Simulation summary

Q: What does r2SCAN+rVV10//rev-vdW-DF2 give for the reaction CH₂CHCCH₂* + O* → CH₂CCHCH* + OH* on the Rh(111) surface (remark: not checked against measurements; the slab's lower magnetic state isn't used)?
A: The reaction energy (each species adsorbed separately) is 0.07 eV.